Simulation summary

the Σ17 (530)[001] symmetric tilt grain boundary in fcc Al / r2SCAN / minimum Al-Al distance 2.56 Å
scandium trialuminide in Pm-3m, L1_2 phase, under uniaxial tensile stress along [100] / r2SCAN (remark: past the first instability in r2SCAN) / min. Al-Al distance at max. stress (neighbors defined at zero strain) 2.79 Å / d_max(Al–Al) at peak stress over the neighbour pairs of the undeformed lattice 3.31 Å / minimum Al–Sc distance at maximum stress among atoms that are neighbors in the unstrained crystal 2.79 Å / maximum Al–Sc bond length at peak stress (bonds as defined in the unstrained crystal) 3.31 Å
AlBr3 in P21/c / rev-vdW-DF2 / minimum Al-Al distance 3.341 Å / shortest aluminum-bromine distance 2.253 Å
Σ59 (553)[1-10] symmetric tilt grain boundary in CsCl-type IrAl / r2SCAN / minimum Al-Al distance 2.50 Å / minimum Al-Ir internuclear distance 2.41 Å / minimum Ir-Ir distance 2.75 Å
the Σ39 (752)[-111] symmetric tilt grain boundary in CsCl-type RhAl / r2SCAN / minimum Al-Al distance 2.67 Å / minimum Al-Rh internuclear distance 2.37 Å / minimum Rh-Rh distance 2.74 Å
the Σ41 (443)[1-10] symmetric tilt grain boundary in CsCl-type NiAl / r2SCAN / minimum Al-Al distance 2.74 Å / minimum Al-Ni internuclear distance 2.30 Å / minimum Ni-Ni distance 2.35 Å
the (111)[1-10] symmetric tilt grain boundary in θ-CuAl2 / r2SCAN (remark: may include another fault beside the boundary; a lower structure may exist) / minimum Al-Al distance 2.62 Å / minimum Al-Cu internuclear distance 2.36 Å / minimum Cu-Cu distance 2.39 Å
Zr5Al4 in P63/mcm / rev-vdW-DF2 / minimum Al-Al distance 2.881 Å / shortest aluminum-zirconium distance 2.844 Å / minimum Zr-Zr distance 2.881 Å